Simulation summary

With r²SCAN, we obtain for the (101) surface plane of Fe4AlSi3 in #123 (AlSi termination above 2 Fe and, on the other side, 2 Fe termination above 2 Si) an avg. surface energy γs of 3.10 J/m^2 and a mean direction-averaged surface stress (tensile positive) of 3.5 N/m.
With r²SCAN, we obtain for the (011) surface plane of Hf3TiSb2 in #71 (Sb termination above Ti and, on the other side, Hf termination above Hf and Hf) an avg. surface energy γs of 1.68 J/m^2 and a mean direction-averaged surface stress (tensile positive) of 2.1 N/m.
Calculations on the (10-11) surface plane of SrAlSi in #187 (Al termination above Sr and, on the other side, Si termination above Sr) with r²SCAN yield an avg. surface energy γs of 0.74 J/m^2 and a mean direction-averaged surface stress (tensile positive) of 0.7 N/m.
Calculations on the (110) surface of Ag2CdGeTeSe3 in Cm (ending in half a plane of Cd over Te and, on the other side, ending in half a plane of Cd over Se) with r²SCAN+rVV10 yield an avg. surface energy γs of 0.44 J/m^2 and a mean direction-averaged surface stress (tensile positive) of 0.1 N/m.
With r²SCAN, we obtain for the (100) surface plane of NbPt2Zn in #123 (2 Pt termination above NbZn and, on the other side, NbZn termination above 2 Pt) an avg. surface energy γs of 2.43 J/m^2 and a mean direction-averaged surface stress (tensile positive) of 2.4 N/m.
With r²SCAN, we obtain for the (211) surface plane of La6Ni6P17 in #217 (2 P termination above La and, on the other side, 2 La termination above Ni2P) an avg. surface energy γs of 1.22 J/m^2 and a mean direction-averaged surface stress (tensile positive) of 0.9 N/m.
Calculations on the (10-14) surface plane of HgCdS2 in #160 (a half layer of HgCd termination above 2 S) with r²SCAN+rVV10 yield an avg. surface energy γs of 0.51 J/m^2 and a mean direction-averaged surface stress (tensile positive) of 0.0 N/m.
With r²SCAN, we obtain for the (001) surface of Fe14CoAl in Cmmm (ending in Fe2CoAl over 4 Fe and, on the other side, ending in 4 Fe over 4 Fe and 4 Fe) an avg. surface energy γs of 2.43 J/m^2 and a mean direction-averaged surface stress (tensile positive) of 1.7 N/m.